Calculated properties

We ran r2SCAN+rVV10 on BaMgHgAs2 (space group I-4m2) and found that its average sound velocity v$_m$ is 1.99 km s⁻¹, its maximum sound velocity over all directions is 4.06 km s⁻¹, its slowest speed of sound in any crystal direction is 1.38 km s⁻¹, its Z$_{ac}$ (polycrystalline) is 22.9 MRayl and its minimum lattice thermal conductivity at room temperature (Cahill model) is 0.44 W/mK.

We ran DFT-PBE on hexagonal B$_2$Li$_5$Lu$_2$ (space group P-6m2, #187) (remark: metallic, and in good metals electrons carry most of the heat) and found that its average sound velocity v$_m$ is 2.20 km s⁻¹, its maximum sound velocity over all directions is 5.27 km s⁻¹, its slowest speed of sound in any crystal direction is 1.35 km s⁻¹, its Z$_{ac}$ (polycrystalline) is 15.1 MRayl and its minimum lattice thermal conductivity at room temperature (Cahill model) is 0.62 W/mK.

We ran r2SCAN+rVV10 on trigonal Al$_2$AsO$_6$Rb (space group P-31m, #162) and found that its average sound velocity v$_m$ is 2.79 km s⁻¹, its maximum sound velocity over all directions is 8.81 km s⁻¹, its slowest speed of sound in any crystal direction is 1.38 km s⁻¹, its Z$_{ac}$ (polycrystalline) is 22.0 MRayl and its minimum lattice thermal conductivity at room temperature (Cahill model) is 1.04 W/mK.

We ran DFT-PBEsol on InGaTe2 (space group I4/mcm) and found that its average sound velocity v$_m$ is 1.88 km s⁻¹, its maximum sound velocity over all directions is 3.36 km s⁻¹, its slowest speed of sound in any crystal direction is 1.52 km s⁻¹, its Z$_{ac}$ (polycrystalline) is 18.6 MRayl and its minimum lattice thermal conductivity at room temperature (Cahill model) is 0.37 W/mK.

When tetragonal KOH·2H$_2$O (space group P4mm, #99) is calculated with r2SCAN+rVV10, the average sound velocity v$_m$ is 2.94 km s⁻¹, the maximum sound velocity over all directions is 6.11 km s⁻¹, the slowest speed of sound in any crystal direction is 2.21 km s⁻¹, the Z$_{ac}$ (polycrystalline) is 9.6 MRayl and the minimum lattice thermal conductivity at room temperature (Cahill model) is 1.19 W/mK.

We ran r2SCAN+rVV10 on tetragonal CuNaS (space group P4/nmm, #129) and found that its average sound velocity v$_m$ is 3.05 km s⁻¹, its maximum sound velocity over all directions is 5.33 km s⁻¹, its slowest speed of sound in any crystal direction is 2.39 km s⁻¹, its Z$_{ac}$ (polycrystalline) is 20.0 MRayl and its minimum lattice thermal conductivity at room temperature (Cahill model) is 0.82 W/mK.

When CsPaSe3 (space group Pm-3m) is calculated with r2SCAN+rVV10, the average sound velocity v$_m$ is 2.43 km s⁻¹, the maximum sound velocity over all directions is 4.78 km s⁻¹, the slowest speed of sound in any crystal direction is 1.78 km s⁻¹, the Z$_{ac}$ (polycrystalline) is 24.5 MRayl and the minimum lattice thermal conductivity at room temperature (Cahill model) is 0.44 W/mK.

When hexagonal As$_3$CuK$_3$Zn$_2$ (space group P-62m, #189) is calculated with DFT-r2SCAN (remark: metallic, and in good metals electrons carry most of the heat), the average sound velocity v$_m$ is 2.57 km s⁻¹, the maximum sound velocity over all directions is 5.08 km s⁻¹, the slowest speed of sound in any crystal direction is 1.90 km s⁻¹, the Z$_{ac}$ (polycrystalline) is 15.9 MRayl and the minimum lattice thermal conductivity at room temperature (Cahill model) is 0.54 W/mK.

When tetragonal IrSiTh (space group I4$_1$md, #109) is calculated with DFT-PBE (remark: metallic, and in good metals electrons carry most of the heat), the average sound velocity v$_m$ is 1.82 km s⁻¹, the maximum sound velocity over all directions is 4.36 km s⁻¹, the slowest speed of sound in any crystal direction is 1.28 km s⁻¹, the Z$_{ac}$ (polycrystalline) is 47.4 MRayl and the minimum lattice thermal conductivity at room temperature (Cahill model) is 0.50 W/mK.

We ran r2SCAN+U on CoFeO2(OH)2 (space group P21/c) and found that its average sound velocity v$_m$ is 5.33 km s⁻¹, its maximum sound velocity over all directions is 8.69 km s⁻¹, its slowest speed of sound in any crystal direction is 4.49 km s⁻¹, its Z$_{ac}$ (polycrystalline) is 41.0 MRayl and its minimum lattice thermal conductivity at room temperature (Cahill model) is 1.76 W/mK.

We ran DFT-PBE on NaThAu2Ge2 (space group P-3m1) (remark: metallic, and in good metals electrons carry most of the heat) and found that its average sound velocity v$_m$ is 1.78 km s⁻¹, its maximum sound velocity over all directions is 3.58 km s⁻¹, its slowest speed of sound in any crystal direction is 1.23 km s⁻¹, its Z$_{ac}$ (polycrystalline) is 27.6 MRayl and its minimum lattice thermal conductivity at room temperature (Cahill model) is 0.42 W/mK.

When monoclinic CuLuSe$_2$ (space group P2$_1$/c, #14) is calculated with r2SCAN+rVV10, the average sound velocity v$_m$ is 2.41 km s⁻¹, the maximum sound velocity over all directions is 4.38 km s⁻¹, the slowest speed of sound in any crystal direction is 1.74 km s⁻¹, the Z$_{ac}$ (polycrystalline) is 32.8 MRayl and the minimum lattice thermal conductivity at room temperature (Cahill model) is 0.59 W/mK.

When monoclinic GeO$_5$SrZr (space group C2/c, #15) is calculated with DFT-PBEsol, the average sound velocity v$_m$ is 3.23 km s⁻¹, the maximum sound velocity over all directions is 7.14 km s⁻¹, the slowest speed of sound in any crystal direction is 1.60 km s⁻¹, the Z$_{ac}$ (polycrystalline) is 28.1 MRayl and the minimum lattice thermal conductivity at room temperature (Cahill model) is 0.98 W/mK.

We ran DFT-PBE on NiAs-type SeTi (remark: metallic, and in good metals electrons carry most of the heat) and found that its average sound velocity v$_m$ is 3.61 km s⁻¹, its maximum sound velocity over all directions is 6.72 km s⁻¹, its slowest speed of sound in any crystal direction is 2.51 km s⁻¹, its Z$_{ac}$ (polycrystalline) is 35.4 MRayl and its minimum lattice thermal conductivity at room temperature (Cahill model) is 0.92 W/mK.

We ran DFT-r2SCAN on monoclinic CsFeGeO$_4$ (space group Cc, #9) and found that its average sound velocity v$_m$ is 2.29 km s⁻¹, its maximum sound velocity over all directions is 4.43 km s⁻¹, its slowest speed of sound in any crystal direction is 1.72 km s⁻¹, its Z$_{ac}$ (polycrystalline) is 16.6 MRayl and its minimum lattice thermal conductivity at room temperature (Cahill model) is 0.61 W/mK.

When L12 Mg$_3$Sn is calculated with DFT-r2SCAN (remark: metallic, and in good metals electrons carry most of the heat), the average sound velocity v$_m$ is 3.11 km s⁻¹, the maximum sound velocity over all directions is 5.12 km s⁻¹, the slowest speed of sound in any crystal direction is 2.63 km s⁻¹, the Z$_{ac}$ (polycrystalline) is 17.6 MRayl and the minimum lattice thermal conductivity at room temperature (Cahill model) is 0.69 W/mK.